{"compound": "gaseous FSO3H", "system": "name: fluorosulfonic acid", "method": "G0W0@ωB97X-D3(BJ)//ωB97X-D3(BJ)", "remark": "not checked against measurements", "E_B of occupied level 10 (numbered from the HOMO, degenerate levels grouped) [eV]": 21.4, "E_B of occupied level 11 (numbered from the HOMO, degenerate levels grouped) [eV]": 23.6, "E_B of occupied level 12 (numbered from the HOMO, degenerate levels grouped) [eV]": 33.2, "E_B of occupied level 13 (numbered from the HOMO, degenerate levels grouped) [eV]": 34.1, "E_B of occupied level 14 (numbered from the HOMO, degenerate levels grouped) [eV]": 36.3, "E_B of occupied level 15 (numbered from the HOMO, degenerate levels grouped) [eV]": 40.4}
{"compound": "gaseous SH(NMe2)", "system": "name: (dimethylamido)hydridosulfur", "method": "G0W0@ωB97X-D3(BJ)//ωB97X-D3(BJ)", "remark": "not checked against measurements", "E_B of occupied level 10 (numbered from the HOMO, degenerate levels grouped) [eV]": 23.0, "E_B of occupied level 11 (numbered from the HOMO, degenerate levels grouped) [eV]": 23.4, "E_B of occupied level 12 (numbered from the HOMO, degenerate levels grouped) [eV]": 28.9}
{"compound": "gaseous BMeBr2", "system": "name: dibromo(methyl)borane", "method": "G0W0@ωB97X-D3(BJ)//ωB97X-D3(BJ)", "remark": "not checked against measurements", "E_B of occupied level 10 (numbered from the HOMO, degenerate levels grouped) [eV]": 23.2, "E_B of occupied level 11 (numbered from the HOMO, degenerate levels grouped) [eV]": 24.2, "E_B of occupied level 12 (numbered from the HOMO, degenerate levels grouped) [eV]": 25.1}